First-principles data

We ran DD-PBE0 on HSE06 geometries on interstitial Si in zinc-blende SiGe (F-43m) (an ordered alloy, charge +1, spin 1/2, about C1 symmetry) (remark: this charge is never the stable one; sensitive to the k-mesh) and found that its total net spin on germanium atoms is 0.36 electrons and its total net spin on silicon atoms is 0.64 electrons.